First-principles data

Zr4Al3 in P6/mmm, V_Zr–V_Al complex
functional: PBEsol
remark: the same calculation in r2SCAN missed its lab check on diffusion in compounds; a lower path may exist
c-axis migration barrier: 2.08 eV
c-axis diffusion activation energy Q, E_f + E_m, stoichiometric composition at 300 °C: 6.23 eV

HfF4 on amorphous Si3N4 bearing NH2 and NH at 4.3 and 4.3 per nm², respectively, coverage 0.86 per nm², intact
functional: HSE06-D3//r2SCAN+rVV10
remark: not checked against measurements; one small patch, and a learned potential made the glass; the surface is metastable, as it has a lower form
energy of adsorption, negative when adsorption is favorable: -2.20 eV